Computed values

According to DFT-LDA, a (11-20)-oriented surface of ZnSiN2 (zinc silicon nitride) in R3m (slab thickness = 4.5 Å) has a surface energy of 1.76 J/m2.
According to HSE06@PBE, the (100) surface of HfO2 in P42/nmc (7.1 Å film) has an electron affinity of 1.46 eV. In experiments on HfO2 (phase not stated), the electron affinity is 2.7 eV.
According to PET-OMAD-S+D3(BJ) (machine-learned potential), a (11-20)-oriented surface of wurtzite magnesium telluride (slab thickness = 13.8 Å) has a surface energy of 0.51 J/m2.
At the DFT (PBEsol) level, NbSiC2 in P6_3mc shows a volume of 12.1 Å³/atom.
According to DFT (PBEsol), Zn replacing Ga (site 1 of 4) in ordered In0.2Ga0.8Sb in Cm (x_Zn = 25%) has a lattice constant a of 7.550 Å, a lattice constant b of 4.360 Å, a lattice constant c of 17.99 Å, a mean distance from the doped site to its 4 nearest neighbours of 2.616 Å and a change in volume per atom of -1.751 %.
At the DFT (PBEsol) level, a (10-10)-oriented surface of TaCu in R-3m (slab thickness = 6.4 Å) shows a density of states within about 0.2 eV of the Fermi level of 0.950 states/eV per atom.
At the DFT (PBEsol) level, a neutral Se monovacancy in rhombohedral germanium selenide (32-atom simulation cell) shows a mean outward shift of the defect site's first shell of neighbours of -0.199 Å and a largest shift of a host atom of 0.835 Å.
At the HSE06@PBE level, a (001)-oriented surface of sanmartinite (zinc tungstate) (slab thickness = 5.0 Å) shows a computed smallest direct gap of 5.812 eV.